Calculated properties

According to r2SCAN+rVV10, a pseudomorphic Ag film on Au(100) has a misfit strain ε_m of the film, referenced to its own fcc (100) (tensile positive) of 0.6 %. At the r2SCAN+rVV10 level, SiH2Cl2 adsorbed on amorphous Al2O3 with 7.2 OH per nm² (coverage 0.90 per nm², intact) (remark: one small patch, and a learned potential made the glass; the surface is metastable, as it has a lower form; a bond of the surface opens) shows an energy cost of deforming the surface to its adsorbed geometry of 0.53 eV, a deformation energy of the adsorbate of 1.29 eV, an interaction energy of adsorbate and substrate frozen in their adsorbed geometries of -2.94 eV, a ΔE_c,nl on adsorption (nonlocal dispersion term) of -0.34 eV, a change in zero-point energy upon adsorption of 0.05 eV and a highest normal-mode wavenumber of the adsorbate in the harmonic approximation of 2271 1/cm. According to B2GP-PLYP-D3(BJ)//ωB97X-D3(BJ), the gas-phase dissociative electron attachment e⁻ + SrH → Sr + H⁻ (remark: not checked against measurements) has a 0 K thermochemical limit for the reaction of 1.08 eV. At the GGA-PBEsol level, interstitial B at the coincidence interface of RuAl(110) with Ta-terminated WC-type TaN(0001) (one solute atom per 1.51 nm², matched at 6:10 surface cells, rotated by 24.7°, TaN strained by 1.6% and -0.5%) (remark: the same calculation in r2SCAN missed its lab check; an idealized interface, with no sites tried inside the TaN; the conductor would break within itself first) shows a change in ideal work of separation per segregant atom, Rice-Wang thermodynamic model, segregant on the RuAl fracture surface (negative if embrittling) of -0.29 eV. According to r²SCAN, B on Ga's site next to interstitial H in wurtzite GaN (space group P63mc) (charge +1, Cs symmetry, local vibrational mode: the 5th highest of 13) has a ν_harm of 802 1/cm, a mode wavenumber in the harmonic approximation (defect B as B-10 rather than B-11) of 803 1/cm and a harmonic LVM frequency for ¹⁵N instead of ¹⁴N at one nitrogen located 1.52 Å from the defect boron of 792 1/cm. According to r2SCAN+rVV10 on rescaled rev-vdW-DF2 geometries, one As solute atom at a top-plane substitutional site of the Mo(321) stepped surface (remark: the same calculation in rev-vdW-DF2 missed its lab check on pure metals) has an energy change on replacing one molybdenum atom with arsenic drawn from gaseous AsH₃ less 3/2 H₂, the removed atom going to solid molybdenum of -3.40 eV and a segregation energy E_seg with respect to the same type of site at a depth of 4.0 Å (negative if this site is favoured) of -3.25 eV. At the BEEF-vdW on rev-vdW-DF2 geometries level, an ordered monolayer of the aminosilane C22H49NSi (O-H* + R-SiMe2(NMe2) → O-SiMe2R* + HNMe2, R = octadecyl) on 4H-SiC(0001), with one OH on each top Si atom (coverage 3.05 molecules nm⁻², 1 per surface cell) (remark: this kind of calculation missed its lab check; on the hexagonally stacked one of this polytype's two terraces; such changes were mostly too negative) shows a Φ_coated − Φ_uncoated (step in E_vac at zero band bending) of -0.42 eV. At the r2SCAN+rVV10 level, the reaction O-[C8H11O2Si]* + Hf(NMe2)4 → O-Hf(NMe2)3* + [C8H11O2Si]NMe2* (Hf(NMe2)4 = tetrakis(dimethylamido)hafnium) at a full inhibitor layer of trimethoxy(phenyl)silane (bound by SiPh(OMe)3 + H* → SiC8H11O2* + CH4O; 2.5 per nm²), less one molecule per cell, on a-HfO₂ with an OH site density of 6.7 sites/nm² (supercell area of 1.19 nm²) (remark: an unconfirmed saddle; one patch of a glass that a learned potential made; the reference layer relaxed to a lower form) shows an atoms-in-molecules (AIM) charge of the reacting O atom at the transition state of -1.53 e, an atoms-in-molecules (AIM) charge of the reacting Si atom at the transition state of 3.22 e, an atoms-in-molecules (AIM) charge of the reacting Hf atom at the transition state of 2.44 e and an atoms-in-molecules (AIM) charge of the reacting N atom at the transition state of -1.25 e. At the r²SCAN level, ZrRe₂ (space group P6₃/mmc) shows a cell parameter a of 5.273 Å and a c-axis lattice parameter of 8.655 Å. Experimentally, it has a = 5.27, c = 8.635 Å (MgZn2 type (C14)). According to r2SCAN+rVV10, tetragonal (P42/nmc) Hf0.5Zr0.5O2 (clamped to the polar phase's (101) plane at -1% biaxial strain, in its own lowest orientation, one quasi-random Hf16Zr16O64 cell) (remark: not checked against measurements) has a shortest lattice parameter of the pseudocubic cell of 4.989 Å, a pseudocubic lattice parameter b_pc, with a_pc ≤ b_pc ≤ c_pc of 5.080 Å and a largest of the three pseudocubic cell lengths of 5.199 Å. According to transition-state theory on ωB97M-V//PBE0-D3(BJ), the gas-phase reaction GaCl2(NiPr2) → GaCl2(NHiPr) + propene (remark: not checked against measurements) has a log10 of the high-pressure-limit rate constant in s⁻¹ at 200 °C of -19.2, a log10 of the high-pressure-limit rate constant in s⁻¹ at 300 °C of -13.4 and a log10 of the high-pressure-limit rate constant in s⁻¹ at 400 °C of -9.4. At the r2SCAN+rVV10 on rescaled rev-vdW-DF2 geometries level, a subsurface N interstitial in NiSi(111) (Ni/Si termination) (axes b < a < c, the most weakly bound atom of an adsorbed layer of 5.2 N atoms/nm² (4 per cell), with the others left on the surface, most stable site 2.15 to 4.3 Å deep) (remark: the same calculation in rev-vdW-DF2 missed its lab check on pure metals; the layer reconstructs the surface, and other reconstructions may be lower) shows an E_rel with respect to N_ads of 2.37 eV. According to HSE06 on r2SCAN+rVV10 geometries, t-phase (P42/nmc) Hf₀.₅Zr₀.₅O₂ with Ca dopants on 3.12% of cation sites and both compensating (1.56%) and uncompensated (1.56%) vacancies on the O sublattice (stress-free, Zr₁₆Hf₁₅CaO₆₂ SQS supercell, one configuration) (remark: not checked against measurements) has a calculated band gap (counting any defect levels) of 2.21 eV. At the r2SCAN with HSE06 band edges + a polaron self-interaction correction level, Na on Al's site in ScAl7N8 (space group Cm) (an ordered alloy, on the 2a site with 4 N neighbours at a mean 1.91 Å) (remark: a lower state may be missing; the host's gap may be too narrow) shows an E(-/2-) - E_VBM of 2.10 eV and an E_CBM - E(-/2-) of 3.25 eV. According to DD-r2SCAN, an yttrium interstitial defect in diamond cubic Si (space group Fd3̄m) (global-minimum configuration found for each charge state) (remark: the spin is unsure) has a lowest of the three principal elastic dipole components, charge +1, Fermi level pinned to the VBM (positive = lattice dilation) of 13.7 eV, a P_2 (principal elastic dipole components ordered P_1 ≤ P_2 ≤ P_3, positive = expansive), q = +1, E_F = E_VBM of 13.7 eV and a P_max(q = +1, E_F = E_VBM), largest eigenvalue of the elastic dipole tensor (positive = expansion) of 16.4 eV. At the rev-vdW-DF2 level, the band of the bend of OH bonded to Si (mixed with the bend of CH bonded to two C and Hf; the higher in wavenumber of 2 such; one mode per cell) at the reacting site after the step O-H* + Hf(MeCp)2Me(OMe) → O-Hf(MeCp)2(OMe)* + CH4 on low-cristobalite SiO₂(101) (single-silanol coverage: 4.9 nm⁻²) (simulation cell of 1.6 nm²) (remark: not checked against measurements; the product may have lower forms) shows an IR intensity per cell with the field normal to the surface of 28 km/mol. According to LDA, monoclinic P21/c Hf₀.₅Zr₀.₅O₂ with 6.25% cation-site Lu doping and 1.56% of O sites vacant for charge compensation (on a (001) polar-phase template at -2% epitaxial strain, in its own energetically favored orientation, one Hf₁₅Zr₁₅Lu₂O₆₃ quasirandom configuration) (remark: not checked against measurements) has a shortest lattice parameter of the pseudocubic cell of 4.907 Å, a pseudocubic lattice parameter b_pc, with a_pc ≤ b_pc ≤ c_pc of 5.097 Å and a largest of the three pseudocubic cell lengths of 5.323 Å. According to r2SCAN+rVV10, the reaction Ru(EtCp)2 → C14H17Ru* + H* (by C-H scission, and then H2O leaves to the gas; Ru(EtCp)2 = bis(ethylcyclopentadienyl)ruthenium) at a full inhibitor layer of (dimethylamino)trimethylsilane (bound by SiMe3(NMe2) + H* → SiC3H9* + C2H7N; 2.8 per nm²) on Cu2O(100) with 5.6 bridging OH per nm² (a model of copper's native oxide) (1.43 nm² cell) (remark: a surface atom is drawn up, over an unknown barrier; an unconfirmed saddle) has an atoms-in-molecules (AIM) charge of the reacting Cu atom at the transition state of 0.60 e, an atoms-in-molecules (AIM) charge of the reacting O atom at the transition state of -1.22 e, an atoms-in-molecules (AIM) charge of the reacting C atom at the transition state of -0.38 e and an atoms-in-molecules (AIM) charge of the reacting H atom at the transition state of 0.34 e. At the DD-PBE0 level, oxygen interstitial in melt-quenched amorphous InGaZnO₄ (270 K/ps) (at a site where it rests at charge 0 as a peroxide ion, with O bonded to Zn at 2.00 Å, In at 2.09 Å, and O bonded to In at 2.12 Å, Zn at 2.27 Å, Zn at 2.32 Å, Fermi level at the conduction band minimum, against ½O2) (remark: a learned potential made the glass; not checked against measurements, and a related check on crystals missed; one site in one model) shows an E^f (q = 0) of 0.79 eV. At the PW6B95-D3(BJ)//ωB97X-D3(BJ) level, the gas-phase reaction RuCp2 + Si(OH)3(Si(OH)3) → Ru(Si(OH)3)Cp + Si(OH)3(cyclo[CHCHCHCHCH]) (second reactant: a molecular model of an oxygen vacancy, which is an Si-Si bond; surface modeled: silica) (remark: not checked against measurements) shows a TS enthalpy at 298 K relative to separated reactants (singlet pathway, step 1 of 2) of 145.1 kJ/mol. At the CCSD(T)//ωB97X-D3(BJ) level, gaseous HC3N (name: cyanoacetylene) shows a VIE of 11.85 eV, an ionization energy (adiabatic) of 11.62 eV and an EA_ad of 0.09 eV. At the rev-vdW-DF2 level, germanium atom replacing selenium in a free-standing 2H-MoSe₂ monolayer (remark: not checked against measurements) shows a formation energy when neutral (from diamond-structure Ge and solid Se) of 2.75 eV. According to r²SCAN, a pair made of a germanium-for-aluminum substitution and a nitrogen monovacancy in wurtzite AlN (space group P6₃mc) (q = +2) (remark: such values missed their lab check, which had only other elements) has an initial-state Al 2p core-level binding-energy shift relative to the perfect crystal, averaged over 2 atoms 2.5 Å from the defect center of 1.66 eV, an Al 2p binding energy shift relative to defect-free bulk in the initial-state approximation (single atom 2.7 Å from the defect centre) of 1.57 eV and an Al 2p binding energy shift relative to defect-free bulk in the initial-state approximation (single atom 2.9 Å from the defect centre) of 0.93 eV. According to harmonic transition-state theory on r2SCAN+rVV10//rev-vdW-DF2, the reaction PF* → F* + P* on Al/Ir-terminated IrAl(110) (remark: the same calculation in rev-vdW-DF2 missed its lab check on barriers; an adsorbate has partly split; the saddle has no imaginary mode on a rigid slab; the saddle is mainly another motion than the bond's breaking) has a base-10 logarithm of the forward reaction rate constant in s⁻¹ at 200 °C of 11.9, a base-10 logarithm of the forward reaction rate constant in s⁻¹ at 300 °C of 12.1 and a base-10 logarithm of the forward reaction rate constant in s⁻¹ at 400 °C of 12.2.